First-principles data

According to PBEsol, CdZn3O4 (space group P-43m) has a formation enthalpy of -1.34 eV/atom.

At the LDA level, monoclinic ScGeSbTe4 (space group P2) (remark: doubtful: it includes the strain energy of another functional's geometry) shows a formation enthalpy of -0.39 eV/atom.

At the PET-OMAD-S (machine-learned potential) level, monoclinic InAlTe3 (space group Cm) (remark: doubtful: it includes the strain energy of another functional's geometry) shows a formation enthalpy of -0.29 eV/atom.

According to optB88-vdW, η-Cu2In (space group P63/mmc) has a formation enthalpy of 0.13 eV/atom. Experiment gives Cu2In (P63/mmc) a formation enthalpy of -24 kJ/mol (η).

At the PBE level, rhombohedral MgTc4O8 (space group R-3m) (remark: doubtful: it includes the strain energy of another functional's geometry) shows a formation enthalpy of -1.44 eV/atom.

At the PBE+D4 level, hexagonal sodium sulfide (Na2S) (space group P63/mmc) shows a formation enthalpy of -1.02 eV/atom. In experiments on Na2S (Fm-3m), the formation enthalpy is -1.289 eV/atom (298 K).

According to LDA, orthorhombic Re3B (space group Cmcm) has a formation enthalpy of -0.22 eV/atom.

According to PBEsol, tetragonal B2Te5 (space group I4/m) has a formation enthalpy of 0.21 eV/atom.